substitutional S at a top-layer Co site of the Co/Si-terminated CoSi2(110) surface, S displaced from the lattice site after relaxation / rev-vdW-DF2 / signed vertical distance of S above the clean slab's top atoms: 1.43 Å / S off-centering distance: 2.01 Å / nearest-neighbor S–Si distance: 2.22 Å / net Bader charge of S: -1.13 e / largest atomic displacement in the host lattice: 0.23 Å
saddle-point geometry for S migrating into the stepped Rh(211) surface, S areal density 1.4 nm⁻², path endpoints: lowest-energy subsurface sites ≤ 2.15 Å and 2.15–4.3 Å deep / rev-vdW-DF2 (remark: the saddle leads to a state with a displaced host atom) / signed vertical distance of S above the clean slab's top atoms: -3.45 Å / nearest-neighbor S–Rh distance: 2.12 Å / net Bader charge of S: -0.15 e
S substituting for one Si atom at a depth of 1.6 Å in Ni/Si-terminated NiSi(010), indexed with b < a < c / rev-vdW-DF2 (remark: metastable, as the impurity lies lower away from the site) / signed vertical distance of S above the clean slab's top atoms: -1.57 Å / S off-centering distance: 0.08 Å / nearest-neighbor S–Ni distance: 2.18 Å / net Bader charge of S: -0.54 e / largest atomic displacement in the host lattice: 0.13 Å